Computed values

We ran DFT-HSE06 on Al<sub>2</sub>Sr<sub>3</sub>O<sub>6</sub> (space group I4/mmm, No. 139) ((001)-plane biaxial strain: -0.8%) and found that its computed direct band gap is 3.735 eV. When unstrained Al2Sr3O6 (Pa-3) is measured, the band gap is 6.3 eV.